DFT results

Compound & Space group & System & Method & Remark & Surface formation energy [J m-2] \\
\hline
MgAg$_{8}$Sn$_{2}$(110) surface & C2/m, #12 & d$_{slab}$ = 7.9 Å & DFT-LDA & doubtful: it includes the strain energy of another functional's geometry & 1.21 \\